First-principles data

Crystal & Case & Method & Remark & Ir 4f7/2 BE (vs. E$_F$, one-point calibration to experiment) [eV] & XPS chemical shift of Ir 4f7/2 from the substrate component [eV] \\
\hline
(2×2) phase of fcc-site O on Ir(111) at 1/4 ML coverage & surface Ir atom (bonded to O and 9 Ir, and to C of the adsorbate; 1.0 Å below the adsorbate-free surface's top heavy atom) beside the adsorbed product of the step Pt(MeCp)Me3 → C9H15Pt* + H* (Pt(MeCp)Me3 dissociates at a C-H bond of the ring's methyl), θ = 0.98 nm⁻² & PBEsol ΔSCF on r2SCAN+rVV10 geometries & its lab check passed, but had no case like this; the product may have lower forms & 60.85 & 0.04 \\